Calculated properties

[r²SCAN] molybdenum phosphide MoP in P6̄m2, Ca diffusion by exchange with a vacancy, on Mo's site, paired with a vacancy of Mo (remark: a structure wasn't relaxed in its final electronic state): QB(Ca, TS) from Bader charge analysis = 1.24 e, local magnetic moment on Ca in the transition state = 0.01 μ_B, defect relaxation volume in the saddle-point configuration = 15.7 Å^3, nearest calcium-phosphorus distance at the transition state = 2.59 Å, nearest calcium-molybdenum distance at the transition state = 3.17 Å